First-principles data

Formula	Functional	min. Rh-Rh interatomic distance, d_min [angstrom]
Σ13 (111) twist grain boundary in fcc Rh	r2SCAN	2.47